Formula & System & Functional & Remark & ECoN in cation layer 1 from the surface (mean of both sides) & ECoN in cation layer 2 from the surface (mean of both sides) & ECoN in cation layer 3 from the surface (mean of both sides) \\
\hline
a free-standing (001) film of 6 cation layers cut from monoclinic (P21/c) ZrO2 & 1×2 cell, bare & r2SCAN+rVV10 & not checked against measurements & 4.9 & 6.5 & 6.7 \\
isolated HfO$_2$(110) slab of 5 cation layers cleaved from the bulk polar orthorhombic Pmn21 phase & indices defined for lattice constants 3.4, 5.1, 3.8 Å, nothing adsorbed & r2SCAN+rVV10 & not checked against measurements & 5.65 & 6.7 & 6.7 \\